When a Si-for-Ge substitution (Si_Ge) in orthorhombic FeGaGe (Fddd, No. 70) (1 out of 12) is calculated with MACE-MPA-0 (machine-learned potential), the substitution energy is -0.26 eV.
We ran HSE06+D3(BJ) on a Bi-for-Te substitution (Bi_Te) in trigonal ordered Hf0.5Ti0.5Se1.5Te0.5 (P3m1, No. 156) (1 out of 4) (remark: doubtful: it includes the strain energy of another functional's geometry) and found that its substitution energy is 1.40 eV.
When a Ge-for-P substitution (Ge_P) (6-fold site) in orthorhombic AuCsPRb (Amm2, No. 38) (1 out of 8) is calculated with r2SCAN, the substitution energy is 1.33 eV.
When Zn substituting for Ni (next to 8 Ni and 4 V) in V4Ni5 (I4/mmm) (1 in 15) is calculated with HSE06, the substitution energy is -0.11 eV.
When a Pt-for-Rh substitution (Pt_Rh) (14-fold site) in tetragonal BiMg5Rh4 (P4/mmm, No. 123) (1 out of 16) is calculated with PBEsol, the substitution energy is -1.01 eV.
When a Sn-for-Zr substitution (Sn_Zr) (next to 2 N and 2 O) in monoclinic N3O2Zr8 (C2/m, No. 12) (1 out of 16) is calculated with PBEsol, the substitution energy is 2.36 eV.
When a Cl-for-F substitution (Cl_F) in tetragonal AgCaF4 (I4/mcm, No. 140) (1 out of 16) is calculated with AM05 (remark: doubtful: it includes the strain energy of another functional's geometry), the substitution energy is 2.23 eV.
We ran PBEsol on S substituting for P (site 3 of 4) in InAl6P4As3 (R3m) (1 in 12) (remark: doubtful: it relaxed to a cell whose proportions differ from the given one's by over 8%) and found that its substitution energy is 0.32 eV.
When a Sn-for-P substitution (Sn_P) (next to 1 Ga and 3 In) in triclinic ordered In0.8Ga0.2P0.4As0.6 (P1, No. 1) (1 out of 6) is calculated with HSE06 (remark: doubtful: it includes the strain energy of another functional's geometry), the substitution energy is 2.00 eV.
When Li substituting for Zn in Nb2ZnAl3 (P63/mmc) (1 in 6) is calculated with r2SCAN, the substitution energy is 0.18 eV.
When a Ge-for-Bi substitution (Ge_Bi) in tetragonal AgBiMg (P4/nmm, No. 129) (1 out of 8) is calculated with HSE06 (remark: doubtful: it includes the strain energy of another functional's geometry), the substitution energy is 0.43 eV.
We ran r2SCAN on an As-for-Se substitution (As_Se) (site 1 of 3) in tetragonal ordered Mg0.4Cd0.6Se (I-4m2, No. 119) (1 out of 25) and found that its substitution energy is 2.46 eV.
We ran SevenNet-l3i5 (machine-learned potential) on an Ag-for-Zn substitution (Ag_Zn) in trigonal ordered Cd0.5Zn0.5Te (P3m1, No. 156) (1 out of 9) and found that its substitution energy is 0.75 eV.
We ran r2SCAN on a Sn-for-Al substitution (Sn_Al) (next to 6 Al, 3 Ta and 3 Ti) in rhombohedral Al2C3Ta2Ti3 (R3m, No. 160) (1 out of 8) and found that its substitution energy is 0.23 eV.
We ran PBEsol on an In-for-Ti substitution (In_Ti) (site 1 of 2) in trigonal C6NbSi3Ti2 (P3m1, No. 156) (1 out of 6) and found that its substitution energy is 2.26 eV.
We ran rMS-RPBEl on an Au-for-Ge substitution (Au_Ge) (6-fold site) in rhombohedral Al6Ge5 (R-3c, No. 167) (1 out of 20) (remark: doubtful: it includes the strain energy of another functional's geometry) and found that its substitution energy is -0.27 eV.